DFT results

When Au on Al's site in AuAl2 (space group Fm-3m) is calculated with RPBE + dilute-defect thermodynamics (remark: not checked against measurements), the effective formation energy at low temperature (stoichiometric crystal) is 1.15 eV.

When a C atom (bonded to H, C and S, and to 2 Mo of the surface) of intact adsorbed thiophene on clean Mo(110) surface (coverage 0.89 per nm²) is calculated with RPBE ΔSCF on r2SCAN+rVV10 geometries (remark: its lab check passed, but had no case like this; at best metastable, as a reacted form is lower), the core-level C 1s binding energy (from the Fermi level, calibrated to one measured line) is 284.87 eV.

We ran r2SCAN+rVV10 on Y replacing one Pd atom in isolated 1L pentagonal PdSe$_2$ and found that its most stable charge with Fermi level in mid gap is 0.00 e.

When an H atom (neighbours Ga at 1.55 Å (which has 4 O); nearest O at 2.53 and 2.54 Å; H at 2.02 Å) at an O vacancy holding two H (charge 0; as two H on metals; the missing O was bonded to 1 In and 2 Ga; nearest metals Ga at 1.9 Å, Ga at 2.0 Å, In at 2.3 Å, In at 3.2 Å and Ga at 3.2 Å) in amorphous In-Ga oxide (In:Ga = 3:1) is calculated with LAK on r2SCAN geometries (remark: such values missed their lab check, which had only other elements; a learned potential made the glass), the quadrupole coupling C_Q of ²H is 0.079 MHz and the field-gradient asymmetry η is 0.10.

When I substituting for one Si atom in the outermost atomic layer of Si-terminated Mo$_3$Si(110) is calculated with rev-vdW-DF2, the height of I above the clean surface's top atoms is 0.63 Å, the displacement of I from the lattice site is 0.65 Å, the distance from I to the nearest Mo is 2.91 Å, the Bader charge of I is -0.37 e and the largest displacement of a host atom is 0.10 Å.

We ran r2SCAN-D4//ωB97X-D3(BJ) on the gas-phase dissociative ionization e⁻ + WF5(NEt2) → WF5 + NEt2⁺ (rearranged) + 2 e⁻ (remark: not checked against measurements) and found that its thermochemical threshold energy at 0 K is 8.53 eV.

We ran DD-PBE0 on HSE06 geometries on a substitutional copper impurity at the silicon site in zinc-blende SiGe (space group F$\bar{4}$3m) (an ordered alloy, charge 0, spin 1/2, about Cs symmetry, nucleus: Si with 4 Ge at 2.40 to 2.41 Å, 5.99 Å from the atom with the most spin) (remark: not the lowest state that a search found; not HSE06's ground state; probably depends on the cell's size; a mean over unlike nuclei or directions; sensitive to the k-mesh) and found that its net spin on the atom (in its Voronoi cell) is 0.041 electrons.

We ran r2SCAN with semicore states on an O atom (bonded to 4 In at 2.14 to 2.34 Å) in non-crystalline In$_2$O$_3$ (defect-free, quenched sample 4) (remark: such values missed their lab check; a learned potential made the glass) and found that its quadrupole coupling C_Q of ¹⁷O is 2.20 MHz.

We ran r²SCAN on a substitutional lanthanum impurity at the gallium site in α-GaN (neutral) and found that its displacement of La from the lattice site is 0.01 Å.

We ran scalar-relativistic LDA on an isolated neutral Kr–Nb atom pair (lowest electronic state found, spin-unrestricted) (remark: unlike r2SCAN's) and found that its net number of unpaired spins (0.6 Å apart) is 1, its net number of unpaired spins (0.7 Å apart) is 1, its net number of unpaired spins (0.8 Å apart) is 1, its net number of unpaired spins (1 Å apart) is 1 and its net number of unpaired spins (1.6 Å apart) is 3.

We ran HSE06 ΔSCF on r2SCAN geometries on a metal with a share of the trapped electrons at interstitial H (charge -1; with two electrons trapped on metals) in amorphous oxide of In and Ga in the atomic ratio 1:1 (remark: not checked against measurements; a learned potential made the glass; some sites may ionize in a larger cell; some sites aren't minima in HSE06; most sites include a lasting rearrangement of the glass; most sites are probably less stable than at charge +1) and found that its scatter (1σ) of the core-level In 3d binding-energy shift (over 23 sites where that is In) is 0.21 eV.

We ran r2SCAN-D4//ωB97X-D3(BJ) on the gas-phase dissociation HfCl2(NMe2)2 → HfCl(NMe2)2 + Cl (remark: not checked against measurements) and found that its bond dissociation energy at 0 K is 5.46 eV.

When a Si dangling bond (backed by two Si and one O) near the interface of SiO2 on Si(001) under 1.5% biaxial tension (0.8 Å into the Si from interface 2) is calculated with HSE06 (remark: one site in one model; shallow levels aren't counted), the stable charge with the Fermi level at the VBM of Si is 1 e and the stable charge with the Fermi level at the CBM of Si is 0.00 e.

When gaseous RhH(PF3)2⁺ (doublet, cation of: hydridobis(trifluorophosphine)rhodium) is calculated with ωB97X-D3(BJ), the Hirshfeld charge on the Rh atom is 0.40 e, the Hirshfeld charge on the H atom is 0.00 e, the Hirshfeld charge on each trifluorophosphine ligand is 0.30 e, the Hirshfeld spin population on the Rh atom is 0.97, the Hirshfeld spin population on the H atom is 0.00 and the Hirshfeld spin population on each trifluorophosphine ligand is 0.02.

When the reaction RuO4 → RuO4* (between the inhibitors) at a full inhibitor layer of CF3COOH (bound by CF3COOH → C2O2F3* + ½ H2; 6.3 per nm²), less one molecule per cell, on bare Ru(0001) (1.57 nm² cell, gas at 10 Pa) is calculated with transition-state theory on optB88-vdW//r2SCAN+rVV10 (remark: not checked against measurements; from a constrained structure, not a true saddle; the inhibitors move aside, over an unknown barrier; the top may be a constrained point on the way into the layer; with estimated vibrations), the log10 of the rate constant of the reaction from the adsorbed state in s⁻¹ (250 °C) is 2.8.

When wurtzite-type GaN with boron substituted on 4.17% of the cation sites ((0001) film at -3% biaxial strain, one quasi-random Ga46B2N48 cell) is calculated with r²SCAN (remark: not checked against measurements), the longitudinal sound speed along c at open circuit is 8.63 km/s.

We ran rev-vdW-DF2 on the dissociation of adsorbed SiI$_3$ into adsorbed SiI$_2$ and adsorbed I on the Si-terminated (021) surface of C49-TiSi$_2$ (indexed with a < c < b) (remark: this method missed its lab check; the surface itself rearranges; an adsorbate has partly split; DFT didn't follow the whole path; the saddle is mainly another motion than the bond's breaking) and found that its activation barrier from the adsorbed reactant is 0.02 eV.

When a Zn atom (bonded to 4 O at 1.92 to 2.03 Å) (the higher in coupling of 2 such) in amorphous In-Zn oxide (In:Zn = 1:1) (defect-free, quenched sample 3) is calculated with r2SCAN with semicore states (remark: such values missed their lab check; a learned potential made the glass), the quadrupole coupling C_Q of ⁶⁷Zn is 20.5 MHz.

When one CO molecule in hydrogenated amorphous silicon nitride (a-SiN:H, 20 at.% H, Si$_{44}$N$_{62}$H$_{26}$ supercell) is calculated with PBE0-D3(BJ) on r2SCAN+rVV10 geometries (remark: not checked against measurements; the glass is a bond-switching model; for the intact gas, which may also react with the glass), the solution energy at the lowest site (from the free gas, negative if bound, median over 5 cells) is -0.08 eV.

We ran ωB97M-V/SMD//B3LYP-D4 with no outer waters on the aqueous conversion of [NiCl3(H2O)3]⁻ (octahedral, triplet) to [NiCl3(H2O)2]⁻ (square pyramidal, triplet) (balanced by liquid water) (remark: not checked against measurements) and found that its standard Gibbs energy change at 25 °C is 6.4 kJ/mol.

When O-vacancy defect in a-In-Ga-Zn-O of metal composition In:Ga:Zn = 4:1:1 (atomic) (mean over samples, Fermi level at the conduction band minimum, against ½O2) is calculated with r²SCAN (remark: a learned potential made the glass; not checked against measurements), the formation energy at the most stable site (charge +2) is 1.41 eV and the formation energy at the most stable site (charge 0) is 2.68 eV.

We ran transition-state theory on rev-vdW-DF2//r2SCAN+rVV10 on benzotriazole adsorbed on a-Si$_3$N$_4$ with 4.3 NH$_2$/nm² and 4.3 NH/nm² (1.16 nm² cell, gas at 10 Pa) (remark: not checked against measurements; one patch of a glass that a learned potential made; the slab has a lower form) and found that its log10 of the equilibrium fractional coverage by the intact molecule, ignoring reactions (250 °C) is -3.9.

We ran DD-PBE0 on HSE06 geometries on a substitutional phosphorus impurity at the oxygen site in zincite (ZnO) (charge 0, spin 1/2, about C1 symmetry, nucleus: Zn with 3 O at 1.95 to 1.98 Å and 1 P at 2.29 Å, 2.29 Å from the atom with the most spin) and found that its quadrupole coupling eQVzz/h of ⁶⁷Zn is 14.4 MHz and its net spin on the atom (in its Voronoi cell) is 0.053 electrons.

When an indium substitutional next to the cobalt interstitial in diamond cubic Si (space group Fd$\bar{3}$m) (in its lowest form at each charge) is calculated with HSE06, the lowest principal value of the elastic dipole (positive if it expands the crystal) (charge 0) is 7.8 eV, the middle principal value of the elastic dipole (positive if it expands the crystal) (charge 0) is 7.8 eV and the highest principal value of the elastic dipole (positive if it expands the crystal) (charge 0) is 11.4 eV.

When a C atom (bonded to H and 2 C; C-C 1.39 Å; the lower in binding energy of 2 such) of gaseous aniline (isolated molecule) is calculated with r2SCAN on r2SCAN+rVV10 geometries, the Bader charge of C (ground state) is -0.18 e and the Bader charge of C (with the core hole, counting its charge) is -1.28 e.

We ran PBEsol on HSE06 geometries on the molybdenum interstitial in monoclinic HfO$_2$ (charge +2, spin 1, about Ci symmetry, nucleus: Hf with 7 O at 2.03 to 2.23 Å, 3.83 Å from the atom with the most spin, mean of 2 alike) (remark: hardly checked against measurements for such a metal; the ground state is unsure; the isotropic part lacks core polarization) and found that its isotropic ¹⁷⁷Hf hyperfine coupling a is 7.78 MHz and its axial ¹⁷⁷Hf hyperfine coupling b (A∥ = a + 2b) is 0.48 MHz.

When the gas-phase dissociation AlMe2(GeH3)⁺ → AlMe2⁺ + GeH3 is calculated with ωB97M-V//ωB97X-D3(BJ) (remark: not checked against measurements), the dissociation energy at 0 K is 0.73 eV.

When the reaction Mo(PF3)6(g) + Si2Cl6(g) + 3 H2(g) → MoSi2(s) + 6 PF3(g) + 6 HCl(g) is calculated with RPBE//rev-vdW-DF2 (remark: this method missed its lab check, putting depositions too far uphill), the electronic reaction energy is 4.46 eV, the reaction free energy with each gas at 1 bar (200 °C) is -1.35 eV, the reaction free energy with each gas at 1 bar (300 °C) is -2.46 eV and the reaction free energy with each gas at 1 bar (400 °C) is -3.55 eV.

When an O atom (bonded to 1 In, 1 Ga and 1 Zn; 2.96 Å from the defect) at interstitial H (charge -1; as a hydroxyl; nearest metals Zn at 2.1 Å, Ga at 2.4 Å, In at 2.5 Å, Zn at 2.6 Å and Zn at 2.7 Å) in non-crystalline InGaZnO$_4$ is calculated with r²SCAN (remark: such values missed their lab check; a learned potential made the glass; metals trap two of the electrons, and in HSE06 such forms are almost never as stable as charge +1; includes a lasting rearrangement of the glass), the quadrupole coupling C_Q of ¹⁷O is 6.01 MHz and the field-gradient asymmetry η is 0.34.

When the etch reaction Cu(s) + HCl(g) + pyridine(g) → CuCl(py)(g) + 0.5 H2(g) (py = pyridine) of bulk-phase Cu (space group Fm-3m) is calculated with rev-vdW-DF2//r2SCAN+rVV10 (remark: only r2SCAN+rVV10 has a lab check's verdict), the overall reaction energy per atom removed is -0.02 eV.

When a freestanding 0.6-nm-thick (001)-oriented thin film of orthorhombic PtSi (space group Pnma) (8 atomic layers, both faces Si-terminated and cut 0.66 Å above the next Pt layer, 300 K, current along [100]) is calculated with PBEsol on rescaled r2SCAN geometries (remark: not checked against measurements), the ballistic conductance per width (Fermi level shifted by -0.2 eV) is 3.88 G₀/nm, the ballistic conductance per width (Fermi level shifted by -0.1 eV) is 3.47 G₀/nm, the ballistic conductance per width (Fermi level shifted by +0.1 eV) is 3.73 G₀/nm and the ballistic conductance per width (Fermi level shifted by +0.2 eV) is 3.58 G₀/nm.

We ran HSE06 on F on O's site in amorphous In-Ga-Zn oxide (In:Ga:Zn = 4:2:3) (at an O site originally bonded to Zn at 1.92 Å, Zn at 1.99 Å, Zn at 2.00 Å, In at 2.17 Å) (remark: a learned potential made the glass; not checked against measurements; one site in one model; includes a lasting rearrangement of the glass) and found that its transition level below conduction band (+1/-1) is -0.59 eV.